Simulation summary

According to MACE-MPA-0 (machine-learned potential), Ba3Hg2Cd2As4 (space group P-3m1) has a lowest zone-center optical phonon frequency (negative if imaginary) of 26.42 1/cm.
According to MACE-MPA-0 (machine-learned potential), PRuSr (space group P4/nmm, #129) has a lowest zone-center optical phonon frequency (negative if imaginary) of 82.33 1/cm.